DFT results

GGA-PBEsol predicts that NiCr2Se4 (space group Fd-3m) (+1.5% uniaxial strain along [001]) (remark: doubtful) has a magnetization M of 0.63 Bohr magnetons per atom.